Calculated properties

Formula  Symmetry  Functional  Transverse wave speed c<sub>T</sub> in a polycrystalline solid [km s⁻¹]  θ<sub>D</sub> from elastic constants [K]
orthorhombic La<sub>2</sub>ZnSn  Pmm2, orthorhombic  HSE  1.930  208.7
monoclinic GaAl<sub>3</sub>PSb<sub>3</sub>  Pm, monoclinic  r²SCAN  2.951  325.7
orthorhombic Hf<sub>2</sub>ZrIn<sub>9</sub>  Fmmm, orthorhombic  PET-OMat-S (machine-learned potential)  1.997  233.5
orthorhombic Rb<sub>2</sub>K<sub>2</sub>SrCa<sub>3</sub>Sb<sub>4</sub>  Fmm2, orthorhombic  GGA-PBEsol  1.629  158.3
monoclinic CdHg<sub>3</sub>Te<sub>2</sub>Se<sub>2</sub>  C2, monoclinic  Stillinger-Weber (force field)  1.543  164.3
monoclinic MgCdSi<sub>2</sub>Sb<sub>2</sub>As<sub>2</sub>  C2, monoclinic  PET-OMAD-S (machine-learned potential)  2.205  246.5
triclinic NaAuHPS<sub>4</sub>  P1, triclinic  GGA-PBEsol  1.111  130.5
orthorhombic Ca<sub>4</sub>NPSe  Cmcm, orthorhombic  GGA-PBEsol  3.702  434.1
rhombohedral Cd<sub>2</sub>AlIn<sub>3</sub>O<sub>8</sub>  R-3m, rhombohedral  GGA-PBEsol  2.795  397.8
Ti5NbC3  P31m  SevenNet-0 (machine-learned potential)  3.502  490.4
monoclinic CsK<sub>2</sub>In<sub>2</sub>I<sub>5</sub>  C2/m, monoclinic  PET-MAD-S 1.6 (machine-learned potential)  1.169  108.1
orthorhombic Pd<sub>2</sub>Pt<sub>3</sub>Ag<sub>4</sub>  Fmm2, orthorhombic  EAM (force field)  1.822  246.1
triclinic Mo<sub>8</sub>CuAg  P-1, triclinic  EAM (force field)  3.168  419.1
rhombohedral Rh<sub>2</sub>PtCoAl<sub>4</sub>  R-3m, rhombohedral  GGA-PBEsol  2.507  357.8
K4PdPtS4  Cm  GGA-PBEsol  1.945  223.8
tetragonal Cs<sub>2</sub>RhClBr<sub>5</sub>  I4mm, tetragonal  GGA-PBEsol  1.066  112.2
SrAuSi2P3  P21/m  HISS  2.062  244.1
orthorhombic ZrSc<sub>2</sub>Pt<sub>3</sub>Pd<sub>3</sub>In<sub>3</sub>  Imm2, orthorhombic  GGA-PBEsol  1.825  237.5
monoclinic Sc<sub>2</sub>Se<sub>3</sub>  C2/m, monoclinic  GAM  2.357  265.5
monoclinic BeInAlSe<sub>2</sub>S<sub>2</sub>  C2, monoclinic  MACE-MPA-0 (machine-learned potential)  2.521  293.2
orthorhombic K<sub>2</sub>NaSbS<sub>2</sub>Se<sub>2</sub>  Fmm2, orthorhombic  GGA-PBEsol  1.407  155.4
orthorhombic PbSi<sub>5</sub>C<sub>6</sub>  C222, orthorhombic  r²SCAN  5.697  830.5
hexagonal Sc<sub>7</sub>Ti  P-6m2, hexagonal  PET-OMAD-S (machine-learned potential)  3.047  356.6
monoclinic SnPtO<sub>4</sub>  P2/m, monoclinic  GGA-PBEsol  3.139  462.8
TiCu3Al2  P4/mmm  r²SCAN  3.440  481.2
orthorhombic Fr<sub>2</sub>K<sub>6</sub>Te<sub>3</sub>Se  Fmm2, orthorhombic  GGA-PBEsol  1.033  96.54
monoclinic YSc<sub>4</sub>InN<sub>6</sub>  Pm, monoclinic  PET-MAD-S 1.6 (machine-learned potential)  4.976  712.5
orthorhombic Rb<sub>2</sub>TeS<sub>2</sub>  Cmc2<sub>1</sub>, orthorhombic  GGA-PBEsol  1.716  181.0
cubic Zr<sub>4</sub>C<sub>3</sub>O  Pm-3m, cubic  GGA-PBEsol  4.956  703.7
orthorhombic WPt<sub>2</sub>Ni  Pmmm, orthorhombic  HSE  2.716  374.6
monoclinic Na<sub>2</sub>In<sub>3</sub>Br<sub>4</sub>Cl  C2/m, monoclinic  PET-MAD-S 1.6 (machine-learned potential)  1.391  146.9
cubic Cs<sub>2</sub>LiIrCl<sub>6</sub>  Fm-3m, cubic  HSE  1.381  155.0